Calculated properties

TiFe2Co2Au in Imm2, orthorhombic, +1% biaxial strain in the (001) plane
functional: r2SCAN meta-GGA
remark: doubtful
lattice constant a: 4.860 Å
lattice constant b: 4.871 Å
lattice constant c: 6.691 Å
density: 9.948 g/cm³
mean distance to the nearest neighbour: 2.517 Å
shortest distance from Fe to its first shell of neighbours: 2.393 Å